Compound; Space group; Method; Result
Ag1 La2 Y2; I4/mmm; r²SCAN; "interband ε2 (3 eV) 8.5; interband ε2 (5 eV) 4.0"
Al9 Ca1 Sr2; R-3m; r²SCAN; "interband ε2 (3 eV) 15; interband ε2 (5 eV) 3.2"
Au2 Ga1 Zn2; Pmmn; r²SCAN; "interband ε2 (0.5 eV) 88; interband ε2 (0.75 eV) 54; interband ε2 (1 eV) 41; interband ε2 (1.25 eV) 25; interband ε2 (1.5 eV) 17; interband ε2 (2 eV) 9.8"
Au1 Zn4; I4/m; r²SCAN; "interband ε2 (3 eV) 7.7; interband ε2 (5 eV) 3.0"
Al1 Fe1 Ga1; Pmmm; r²SCAN; "interband ε2 (0.5 eV) 41; interband ε2 (0.75 eV) 33; interband ε2 (1 eV) 28; interband ε2 (1.25 eV) 25; interband ε2 (1.5 eV) 21; interband ε2 (2 eV) 19"
In4 Ir1 S2; C2/m; r²SCAN+rVV10; "interband ε2 (0.5 eV) 4.1; interband ε2 (0.75 eV) 15; interband ε2 (1 eV) 17; interband ε2 (1.25 eV) 14; interband ε2 (1.5 eV) 10; interband ε2 (2 eV) 6.7"
Al8 Mg3 Sr1; P3m1; r²SCAN; "interband ε2 (0.5 eV) 195; interband ε2 (0.75 eV) 118; interband ε2 (1 eV) 68; interband ε2 (1.25 eV) 51; interband ε2 (1.5 eV) 39; interband ε2 (2 eV) 26"
Ag3Te2Cl2; C2/m; r²SCAN+rVV10; "interband ε2 (0.5 eV) 5.7; interband ε2 (0.75 eV) 2.2; interband ε2 (1 eV) 2.7; interband ε2 (1.25 eV) 4.5; interband ε2 (1.5 eV) 5.1; interband ε2 (2 eV) 2.8"